Task: estimate the HSE06 result for the (110) surface of HgZnSe2 [Pna21] (ending in Se over Zn, from the bulk band edges).
Answer: electron affinity 4.89 eV

Q: What does HSE06 give for the (101) surface of roquesite (CuInS2) (outermost layer Cu, subsurface S, from the bulk band edges)?
A: The electron affinity is 4.69 eV.
When CuInS2 (chalcopyrite, I-42d) is measured, the electron affinity is 4.04 eV.

Task: estimate the r2SCAN result for the MgAlON(110) surface [Pca2_1] (outermost layer MgO, subsurface AlN, from the bulk band edges).
Answer: electron affinity 1.54 eV

Q: What does HSE06 give for the SrMgB2O5(10-1) surface [P2_1/c] (outermost layer O, subsurface half a layer of B4O4, O, O and Mg, from the bulk band edges)?
A: The electron affinity is 1.32 eV.